DFT results

Ga2ScN3 (space group Cm) was studied in r2SCAN+D3(BJ), where its elastic Debye temperature θ_D equals 548.0 K.
InAlS3 (space group R3c) was studied in PBEsol, where its elastic Debye temperature θ_D equals 385.7 K.
Na5Li3HfO6 (space group R3) was studied in SevenNet-0 (machine-learned potential), where its elastic Debye temperature θ_D equals 442.6 K.
Within rigid-ion Morse (force field), Ca2ZrTiO6 (space group C2/m) is found to have an elastic Debye temperature θ_D of 665.0 K.
Within MACE-MPA-0+D3(BJ) (machine-learned potential), ScTaN2O (space group Cmmm) is found to have an elastic Debye temperature θ_D of 303.5 K.
Within PBE, MgZn5O6 (space group P31m) is found to have an elastic Debye temperature θ_D of 418.1 K.
CsK3Cl4 (space group R-3m) was studied in PBE, where its elastic Debye temperature θ_D equals 192.1 K.
Within PBE, Mg4SnSi3N8 (space group P3m1) is found to have an elastic Debye temperature θ_D of 648.8 K.
Within r²SCAN, Mg3ZnO4 (space group Pm-3m) is found to have an elastic Debye temperature θ_D of 804.2 K.
HfWN2 (space group P-6m2) was studied in PBE, where its elastic Debye temperature θ_D equals 540.5 K.
Within SevenNet-l3i5 (machine-learned potential), Hg5ZnSe3Te3 (space group Cm) is found to have an elastic Debye temperature θ_D of 132.3 K.
Within PET-OMAD-S (machine-learned potential), SnPbPCl (space group P2/m) is found to have an elastic Debye temperature θ_D of 197.3 K.
Within MACE-MPA-0 (machine-learned potential), TlInHf2O6 (space group Amm2) is found to have an elastic Debye temperature θ_D of 229.1 K.
CsRbCd2Br6 (space group Fm-3m) was studied in rev-vdW-DF2, where its elastic Debye temperature θ_D equals 178.2 K.
Cd5SSe2Te2 (space group Cm) was studied in Stillinger-Weber (force field), where its elastic Debye temperature θ_D equals 230.7 K.
Ag3Pt (space group Pm-3m) was studied in PET-OMAD-S (machine-learned potential), where its elastic Debye temperature θ_D equals 238.3 K.